## BaCuV2O7 in Pnma, neutral V vacancy, site 4c at 0.39 0.25 0.86, V-rich
r2SCAN meta-GGA results
formation energy E_f: 10.96 eV

## ZrCo2Si2 in I4/mmm, neutral zirconium vacancy (VZr), Zr-rich conditions
r2SCAN meta-GGA results
formation energy E_f: 4.41 eV

## Pd5InAs in P4/mmm, neutral palladium vacancy (VPd), 4i site at (0, 0.5, 0.29), Pd-rich conditions
r2SCAN meta-GGA results
formation energy E_f: 1.25 eV

## Y3WB7 in Cmcm, neutral tungsten vacancy (VW), W-rich conditions
r2SCAN meta-GGA results
formation energy E_f: 4.14 eV

## AgCuAl2S4 in I-42m, neutral silver vacancy (VAg), Ag-rich conditions
r2SCAN meta-GGA results
formation energy E_f: 0.44 eV

## Ni21Zn2B20 in I4/mmm, neutral zinc vacancy (VZn), Zn-rich conditions
r2SCAN meta-GGA results
formation energy E_f: 1.07 eV

## lutetium aluminum garnet (LuAG), neutral oxygen vacancy (VO), O-rich conditions
r2SCAN meta-GGA results
formation energy E_f: 6.92 eV

## GeTe (germanium telluride) in Pnma, neutral germanium vacancy (VGe), Ge-rich conditions
r²SCAN+rVV10 results
formation energy E_f: 0.61 eV

## Y3Ag2Al7 in R-3m, neutral silver vacancy (VAg), Ag-rich conditions
r2SCAN meta-GGA results
formation energy E_f: 0.97 eV

## YMo6Te8 in R-3, neutral yttrium vacancy (VY), Y-rich conditions
r²SCAN+rVV10 results
formation energy E_f: 2.92 eV

## Zr3Si in P42/n, neutral Si vacancy, Si-rich
r2SCAN meta-GGA results
formation energy E_f: 3.98 eV

## Sr2ScF7 in P21/c, neutral F vacancy, site 4e at 0.38 0.57 0.63, F-rich
r2SCAN meta-GGA results
formation energy E_f: 6.61 eV